{"formula": "wurtzite-type CoO(0001) surface with a bridging OH coverage of 5.7 nm⁻² (model of the native oxide of Co)", "case": "reaction O-H* + MoO2Cl2 → O-MoO2Cl* + HCl at a full inhibitor layer of butylphosphonic acid (bound by BuPO3H2 → PC4H10O3* + H*; 2.8 per nm²), less one molecule per cell,, in-plane cell area 1.40 nm²", "xc": "rev-vdW-DF2//r²SCAN+rVV10", "remark": "not checked against measurements; this method nearly closes the oxide's gap", "ETS relative to the separated reactants [eV]": -1.16, "energy barrier with respect to the adsorbed state [eV]": 0.68, "ETS(inhibited) − ETS(uninhibited), each at its best site [eV]": 0.11, "ΔE_rxn (separated reactants → adsorbed products) [eV]": -1.29, "reaction energy from the separated reactants to the separated products [eV]": -0.94}
{"formula": "TiN(111), with a full layer of O in the places of the next N, and H on one O in three", "case": "reaction O-H* + Hf(NMe2)4 → O-Hf(NMe2)3* + HNMe2 (Hf(NMe2)4 = tetrakis(dimethylamido)hafnium) at a full inhibitor layer of 3-hexyne (bound by hexyne + H* → C6H11*; 3.1 per nm²), less one molecule per cell,, 1.62 nm² cell", "xc": "r²SCAN+rVV10", "remark": "not checked against measurements; other bonds change too", "ΔE_rxn (separated reactants → adsorbed products) [eV]": 0.00, "reaction energy from the separated reactants to the separated products [eV]": -1.36}
{"formula": "pristine Ru(0001)", "case": "reaction [C5H14NSi]* + NiCp2 → C5H5* + [C5H14NSi]Ni(C5H5)* (NiCp2 = bis(cyclopentadienyl)nickel) at a full inhibitor layer of (dimethylamino)trimethylsilane (bound by SiMe3(NMe2) → SiC5H14N* + ½ H2; 1.9 per nm²), supercell area 1.57 nm², p_gas = 10 Pa", "xc": "transition-state theory on optB88-vdW//r²SCAN+rVV10", "remark": "not checked against measurements; from a constrained structure, not a true saddle; the final products' energy is unknown; with estimated vibrations", "log10 of the site-normalised net rate (s⁻¹) at 150 °C, parallel reactions not considered": -31.7, "log10 of the site-normalised net rate (s⁻¹) at 250 °C, parallel reactions not considered": -26.1, "log10 of the site-normalised net rate (s⁻¹) at 350 °C, parallel reactions not considered": -22.3}
{"formula": "pristine W(110)", "case": "tetrakis(dimethylamido)hafnium adsorbed on a full inhibitor layer of FC6H4NH2 (bound by FC6H4NH2 → C6H5NF* + ½ H2; 2.7 per nm²), supercell area 1.48 nm², p_gas = 10 Pa", "xc": "transition-state theory on r²SCAN+rVV10", "remark": "not checked against measurements; with estimated vibrations", "base-10 logarithm of the equilibrium fractional coverage of the intact adsorbate at 250 °C, without reactions": -6.3}
{"formula": "amorphous SiO2 film surface with an areal OH density of 4.1/nm²", "case": "reaction [C8H17O3P]H* + HfCp(NMe2)3 → [C8H17O3P]Hf(C5H5)(NMe2)2* + HNMe2 (HfCp(NMe2)3 = (cyclopentadienyl)tris(dimethylamido)hafnium) at a full inhibitor layer of octylphosphonic acid (bound by OctPO3H2 + OH* → PC8H18O3* + H2O; 4.1 per nm²), supercell area 1.45 nm², p_gas = 10 Pa", "xc": "transition-state theory on r²SCAN+rVV10", "remark": "not checked against measurements; from a constrained structure, not a true saddle; one patch of a glass that a learned potential made; the final products' energy is unknown; the slab has a lower form; with estimated vibrations", "log10 of the site-normalised net rate (s⁻¹) at 150 °C, parallel reactions not considered": -52.2, "log10 of the site-normalised net rate (s⁻¹) at 250 °C, parallel reactions not considered": -43.2, "log10 of the site-normalised net rate (s⁻¹) at 350 °C, parallel reactions not considered": -37.1}
{"formula": "amorphous Al2O3 film surface with an areal OH density of 7.2/nm²", "case": "reaction O-[C4H12NSi]* + Mo(NtBu)2(NMe2)2 → O-Mo(NtBu)2(NMe2)* + [C4H12NSi]NMe2 (Mo(NtBu)2(NMe2)2 = bis(tert-butylimido)bis(dimethylamido)molybdenum) at a full inhibitor layer of bis(dimethylamino)dimethylsilane (bound by SiMe2(NMe2)2 + H* → SiC4H12N* + C2H7N; 1.8 per nm²), less one molecule per cell,, supercell area 1.11 nm², p_gas = 10 Pa", "xc": "transition-state theory on r²SCAN+rVV10", "remark": "not checked against measurements; an unconfirmed saddle; crowded by its periodic images; one patch of a glass that a learned potential made; other bonds change too; the slab has a lower form; with estimated vibrations", "log10 of the attempt frequency for reaction from the adsorbed state in s⁻¹ at 250 °C": 9.4, "log10 k_fwd (k_fwd in s⁻¹, adsorbed reactant) at 250 °C": -5.9}
{"formula": "Si(110), with one H on each top Si atom", "case": "tricarbonyl(2,3-dimethylbutadiene)ruthenium adsorbed, 1.25 nm² cell", "xc": "r²SCAN+rVV10", "remark": "not checked against measurements", "non-dissociative adsorption energy (negative if bound) [eV]": -0.46}
{"formula": "amorphous HfO2 with 6.7 OH per nm²", "case": "full inhibitor layer of octylphosphonic acid (bound by OctPO3H2 + OH* → PC8H17O3* + H* + H2O), 1.19 nm² cell, 5.0 molecules per nm²", "xc": "r²SCAN+rVV10", "remark": "one patch of a glass that a learned potential made; sensitive to the site; some protons have moved; the first product reacted further", "fractional coverage based on van der Waals radii": 1, "maximum gap diameter, d_max [Å]": 0.0, "mean molecular height above the surface, measured to the topmost atom [Å]": 10.9}
{"formula": "pristine Cu(111)", "case": "reaction HfCl4 → HfCl3* + Cl* at a full inhibitor layer of phenylphosphonic acid (bound by PhPO3H2 → PC6H6O3* + ½ H2; 4.7 per nm²), in-plane cell area 1.48 nm²", "xc": "optB88-vdW//r²SCAN+rVV10", "remark": "not checked against measurements; the inhibitors move aside, over an unknown barrier; the top may be a constrained point on the way into the layer", "ETS relative to the separated reactants [eV]": 3.06, "ETS(inhibited) − ETS(uninhibited), each at its best site [eV]": 3.77}
{"formula": "pristine Mo(110)", "case": "reaction MoF6 → MoF5* + F* at a full inhibitor layer of acetic acid (bound by AcOH → C2H3O* + O* + ½ H2; 3.9 per nm²), in-plane cell area 1.54 nm²", "xc": "optB88-vdW//r²SCAN+rVV10", "remark": "not checked against measurements; from a constrained structure, not a true saddle", "ETS relative to the separated reactants [eV]": -0.99, "ETS(inhibited) − ETS(uninhibited), each at its best site [eV]": 1.76}
{"formula": "Cu2O(100) with 5.6×10¹⁴ cm⁻² bridging OH (copper native oxide model)", "case": "bis(ethylcyclopentadienyl)ruthenium adsorbed on a full inhibitor layer of 3-hexyne (bound by hexyne + H* → C6H11*; 2.8 per nm²), in-plane cell area 1.43 nm²", "xc": "optB88-vdW//r²SCAN+rVV10", "remark": "not checked against measurements", "non-dissociative adsorption energy (negative if bound) [eV]": -0.94}
{"formula": "β-Si3N4(0001) with 6.0 OH and 6.0 NH per nm², carrying the product of O-H* + Ru(acac)2(CO)2 → O-Ru(acac)(CO)2* + Hacac", "case": "H2 adsorbed, supercell area 1.50 nm², p_gas = 10 Pa", "xc": "transition-state theory on HSE06-D3(BJ)//r²SCAN+rVV10", "remark": "not checked against measurements; the precursor's own reaction is doubtful; the slab has a lower form", "base-10 logarithm of the equilibrium fractional coverage of the intact adsorbate at 250 °C, without reactions": -6.6}
{"formula": "disordered RuO2 layer on Ru(0001), with 3.8 OH per nm² (a model of ruthenium's native oxide)", "case": "tetrakis(dimethylamido)molybdenum adsorbed, in-plane cell area 1.57 nm²", "xc": "transition-state theory on optB88-vdW//r²SCAN+rVV10", "remark": "not checked against measurements; includes a change of the surface's moments; includes a rearrangement of the surface; its electronic state is in doubt; one patch of a glass that a learned potential made", "Arrhenius E_des for intact molecular desorption at 250 °C [eV]": 3.33, "log10 of the first-order rate constant for molecular desorption in s⁻¹ at 150 °C": -17.9, "log10 of the first-order rate constant for molecular desorption in s⁻¹ at 250 °C": -10.3, "log10 of the first-order rate constant for molecular desorption in s⁻¹ at 350 °C": -5.2, "log10 of the first-order rate constant for molecular desorption in s⁻¹ at 450 °C": -1.5}
{"formula": "Si0.5Ge0.5(100) with OH on each dimer's Si and H on its Ge, on alternate sides of the row", "case": "reaction O-H* + HfCl4 → O-HfCl3* + HCl at a full inhibitor layer of (dimethylamino)trimethylsilane (bound by SiMe3(NMe2) + H* → SiC3H9* + C2H7N; 3.3 per nm²), less one molecule per cell,, in-plane cell area 1.22 nm²", "xc": "rev-vdW-DF2//r²SCAN+rVV10", "remark": "not checked against measurements; one random arrangement of the alloy", "ETS relative to the separated reactants [eV]": -0.15, "energy barrier with respect to the adsorbed state [eV]": 0.73, "ETS(inhibited) − ETS(uninhibited), each at its best site [eV]": 0.24, "ΔE_rxn (separated reactants → adsorbed products) [eV]": -0.27, "reaction energy from the separated reactants to the separated products [eV]": -0.10}
{"formula": "bare TaN(100) (cubic, distorted)", "case": "reaction [C5H4N]* + MoCl5 → Cl* + [C5H4N]MoCl4* at a full inhibitor layer of pyridine (bound by pyridine → C5H4N* + ½ H2; 5.2 per nm²), in-plane cell area 1.54 nm²", "xc": "rev-vdW-DF2//r²SCAN+rVV10", "remark": "not checked against measurements; a structure isn't fully relaxed; from a constrained structure, not a true saddle; the adsorbed precursor is ionized, so this holds only at about one per cell; the ideal slab's distortion is peculiar to this cell; the reference layer relaxed to a lower form", "energy barrier with respect to the adsorbed state [eV]": 5.31}
{"formula": "non-crystalline Ta2O5 with 4.7 OH nm⁻², on which O-H* + MoOCl4 → O-MoOCl3* + HCl has taken place", "case": "H2 adsorbed, in-plane cell area 1.27 nm²", "xc": "ωB97M-V//r²SCAN+rVV10", "remark": "not checked against measurements; one patch of a glass that a learned potential made; the precursor's own reaction is doubtful; the slab has a lower form", "non-dissociative adsorption energy (negative if bound) [eV]": -0.09}
{"formula": "pristine Co(0001)", "case": "reaction Ru(EtCp)(dmpd) → C14H19Ru* + H* (by C-H scission; Ru(EtCp)(dmpd) = (2,4-dimethylpentadienyl)(ethylcyclopentadienyl)ruthenium), supercell area 0.84 nm², p_gas = 10 Pa", "xc": "transition-state theory on optB88-vdW//r²SCAN+rVV10", "remark": "r2SCAN+rVV10 missed its lab check on sticking probabilities; a lower, reacted state exists; assumes that the H is carried off; crowded by its periodic images; the saddle may be that of another motion", "log10 of the site-normalised net rate (s⁻¹) at 150 °C, parallel reactions not considered": 4.2, "log10 of the site-normalised net rate (s⁻¹) at 250 °C, parallel reactions not considered": 4.1, "log10 of the site-normalised net rate (s⁻¹) at 350 °C, parallel reactions not considered": 3.9, "log10 of the site-normalised net rate (s⁻¹) at 450 °C, parallel reactions not considered": 3.5}
{"formula": "bare Cu(111) versus α-cristobalite SiO2(101) with 4.9 NH2 per nm²", "case": "initial uptake of (cyclopentadienyl)tris(dimethylamido)hafnium with no inhibitor, precursor at 10 Pa", "xc": "transition-state theory on r²SCAN+rVV10 (no better than guessing on published processes)", "remark": "this method missed its lab check on sticking probabilities; first steps on ideal surfaces, not a film's selectivity; the slab has a lower form; this approach missed its lab check on selectivity; uptake on Cu(111) may be too high", "log10 of the uptake rate on Cu(111) over that on aminated cristobalite (150 °C)": 3.9, "log10 of the uptake rate on Cu(111) over that on aminated cristobalite (250 °C)": 4.5, "log10 of the uptake rate on Cu(111) over that on aminated cristobalite (350 °C)": 4.4}
{"formula": "a-TiO2 with 4.1 OH nm⁻², bearing O-Ru(C5H5)* from O-H* + RuCp2 → O-Ru(C5H5)* + CpH", "case": "reaction Ru(C5H5)* + H2 → RuH(C5H5)* + H* (with that H on an atom that held the fragment), in-plane cell area 1.46 nm²", "xc": "r²SCAN+rVV10", "remark": "not checked against measurements; a lower path may exist; includes a rearrangement of the surface; one patch of a glass that a learned potential made", "energy barrier with respect to the adsorbed state [eV]": 1.08}
{"formula": "hydroxylated (0001) surface of hexagonal La2O3 with 10.0 OH groups per nm²", "case": "reaction [C6H5N]H* + Hf(NMe2)4 → [C6H5N]Hf(NMe2)3* + HNMe2 (Hf(NMe2)4 = tetrakis(dimethylamido)hafnium) at a full inhibitor layer of aniline (bound by aniline + OH* → C6H6N* + H2O; 3.3 per nm²), supercell area 1.20 nm², p_gas = 10 Pa", "xc": "transition-state theory on HSE06-D3(BJ)//r²SCAN+rVV10", "remark": "not checked against measurements; a higher saddle may lie on the way; an unconfirmed saddle; other bonds change too; the slab has a lower form; the surface has many forms, and lower ones may exist; the true top may be higher; with estimated vibrations", "Arrhenius activation energy for reaction from the adsorbed state (250 °C) [eV]": 1.67, "log10 k_fwd (k_fwd in s⁻¹, adsorbed reactant) at 250 °C": -5.6, "log10 of the reaction probability per impingement at T = 250 °C": -21.5}